{"formula": "tetragonal ordered Si0.5Ge0.25Sn0.25", "sg": "P-4m2, #115", "case": "Mg dopant on a Sn site, +2% equibiaxial strain parallel to (001), Mg doping level 25%", "xc": "PBEsol", "remark": "doubtful", "net spin moment of the cell [μB]": 0.218, "largest spin moment on one atom [μB]": 0.015}
{"formula": "tetragonal ordered Ba0.5Sr0.5O", "sg": "P4/mmm, #123", "case": "(110) surface, t_film = 5.4 Å", "xc": "PBE", "electron affinity [eV]": 1.22}
{"formula": "trigonal BiNb2SbS4", "sg": "P-3m1, #164", "case": "Cl dopant on a S site (site 2 of 2), sublattice concentration 1/16", "xc": "PBE", "remark": "doubtful", "substitution energy [eV]": 0.34}
{"formula": "FeB-type TiSi", "sg": "Pnma", "case": "neutral Ti interstitial, 32-atom cell", "xc": "PBE", "density of states within about 0.4 eV of the Fermi level [states/eV per atom]": 0.526}
{"formula": "MnP-type VAs", "sg": "Pnma, #62", "case": "(001) surface, t_film = 6.3 Å", "xc": "PBE", "surface energy [J/m2]": 1.54}
{"formula": "trigonal ordered WS1.25Se0.75", "sg": "P3m1, #156", "case": "Nb dopant on a W site (site 4 of 4), sublattice concentration 1/12", "xc": "PBE+D3(BJ)", "substitution energy [eV]": -0.73}
{"formula": "1T-SnS2", "case": "freestanding sheet, number of layers: 1", "lab value": "SnS2 (P-3m1): electron affinity 4.16 eV (single crystal, 300 K, slight surface contamination, possible band bending, XPS and IPES)", "xc": "LDA+SOC", "electron affinity [eV]": 5.49}
{"formula": "bcc Fe", "case": "(110) surface, t_film = 11.8 Å", "lab value": "work function 5 eV (single crystal, (110) face, clean surface)", "xc": "PBE", "work function [eV]": 4.89}
{"formula": "rhombohedral InCu3O2", "sg": "R-3m, #166", "xc": "SevenNet-l3i5 (machine-learned potential)", "shear modulus (Hill average) [GPa]": 10.95, "Young's modulus (Hill average) [GPa]": 30.75, "elastic constant C11 [GPa]": 72.99, "elastic constant C12 [GPa]": 53.48, "elastic constant C13 [GPa]": 40.67, "elastic constant C33 [GPa]": 66.85}
{"formula": "PtPd2NiSi4", "sg": "Pm", "case": "Au substituting for Pd (next to 2 Pd, 2 Pt and 6 Si), 25% Au", "xc": "PBEsol", "lattice constant a [Å]": 5.478, "lattice constant b [Å]": 3.522, "lattice constant c [Å]": 5.906, "mean distance from the doped site to its 10 nearest neighbours [Å]": 2.710, "change in volume per atom [%]": 1.865}
{"formula": "cubic Ca2OsH6", "sg": "Fm-3m, #225", "case": "(111) surface, t_film = 16.5 Å", "xc": "PET-MAD-S 1.6 (machine-learned potential)", "surface energy [J/m2]": 0.64}
{"formula": "tetragonal SrSn2Pb", "sg": "P4/mmm, #123", "xc": "WC", "formation energy [eV/atom]": -0.48}
{"formula": "trigonal ordered SnS0.2Se1.8", "sg": "P3m1, #156", "case": "Sb dopant on a Se site (site 8 of 9), sublattice concentration 1/27", "xc": "r2SCAN+rVV10", "remark": "doubtful: it includes the strain energy of another functional's geometry", "substitution energy [eV]": 2.16}
{"formula": "AlInTeSe", "case": "freestanding sheet", "xc": "PBEsol", "formation energy [eV/atom]": -0.42}
{"formula": "half-Heusler ScPdSb", "case": "neutral Pd-on-Sc antisite, 24-atom supercell, elemental reference states", "xc": "r²SCAN", "remark": "doubtful", "formation energy [eV]": 3.69}
{"formula": "trigonal ordered GaTe0.25Se0.75", "sg": "P3m1, #156", "case": "neutral missing Ga atom (site 1 of 4), 32-atom supercell, elemental reference states", "xc": "MACE-MPA-0 (machine-learned potential)", "remark": "doubtful: it includes the strain energy of another functional's geometry", "formation energy [eV]": 2.06}
{"formula": "trigonal InAlSbAs", "sg": "P3m1, #156", "case": "(11-20) surface, t_film = 10.9 Å", "xc": "PBEsol0", "ionization potential [eV]": 5.72}
{"formula": "alpha-quartz SiO2", "case": "(0001) surface, t_film = 9.2 Å", "lab value": "SiO2 (amorphous): ionisation energy 9.4 eV", "xc": "r²SCAN", "ionization potential [eV]": 8.76}
{"formula": "orthorhombic TiVGe4", "sg": "F222, #22", "case": "(110) surface, t_film = 6.5 Å", "xc": "LDA", "density of states within about 0.2 eV of the Fermi level [states/eV per atom]": 0.670}
{"formula": "Ga2AlAs3", "sg": "Imm2", "case": "(010) surface, 12.2 Å film", "xc": "PBEsol+D3(BJ)", "ionization potential [eV]": 5.13}
{"formula": "rhombohedral ordered Mg0.5Zn0.5O", "sg": "R-3m, #166", "case": "Ga dopant on a Zn site, sublattice concentration 1/8", "xc": "r²SCAN", "substitution energy [eV]": 1.44}
{"formula": "orthorhombic SnS", "sg": "Pnma, #62", "case": "(110) surface, t_film = 3.8 Å", "lab value": "SnS (Pnma): electron affinity 3.65 eV (single crystal, 300 K, XPS and IPES)", "xc": "LDA", "electron affinity [eV]": 4.53}
{"formula": "orthorhombic ordered Sn0.5Ge0.5", "sg": "Pmma, #51", "xc": "PBE", "volume [Å³/atom]": 30.5}
{"formula": "RuO2", "sg": "P42/mnm", "lab value": "formation enthalpy -72.8 kcal/mol, or -1.05 eV/atom (298 K)", "xc": "PBE", "remark": "doubtful: it includes the strain energy of another functional's geometry", "formation energy [eV/atom]": -1.00}
{"formula": "monoclinic ZnSnO3", "sg": "C2/m, #12", "case": "(001) surface, t_film = 6.0 Å", "xc": "rigid-ion Morse (force field)", "surface energy [J/m2]": 1.07}
{"formula": "delta-WN", "case": "(11-20) surface, t_film = 7.1 Å", "xc": "PBE", "density of states within about 0.2 eV of the Fermi level [states/eV per atom]": 0.591}
{"formula": "Zr2N2O", "sg": "Pnma", "case": "(001) surface, 16.8 Å film", "xc": "PBEsol", "mean distance to the nearest neighbour [Å]": 2.126, "distance between the film's outermost nuclei [Å]": 15.97, "shortest distance between two atoms [Å]": 1.981}
{"formula": "SrZn2N2", "sg": "P-3m1", "case": "(11-20) surface, 5.4 Å film", "xc": "r²SCAN", "ionization potential [eV]": 3.41}
{"formula": "orthorhombic TaVO5", "sg": "Pnma, #62", "case": "neutral missing vanadium atom, 28-atom supercell", "xc": "PBEsol", "remark": "doubtful: the cell, or its vacuum, may be too small for this result", "calculated widest gap near the Fermi level [eV]": 0.775, "calculated gap between filled and empty levels [eV]": 0.238}
{"formula": "orthorhombic SrCu2O3", "sg": "Cmmm, #65", "case": "(100) surface, t_film = 4.0 Å", "xc": "PBE", "work function [eV]": 4.40}
{"formula": "YbSi", "sg": "Cmcm", "xc": "PBEsol", "volume [Å³/atom]": 22.3}
{"formula": "tetragonal LaCuOSe", "sg": "P4/nmm, #129", "case": "S dopant on a Se site, sublattice concentration 1/8", "lab value": "undoped LaCuOSe (P4/nmm): band gap 2.8 eV (direct)", "xc": "PBE", "calculated widest gap near the Fermi level [eV]": 1.553, "calculated gap between filled and empty levels [eV]": 1.553}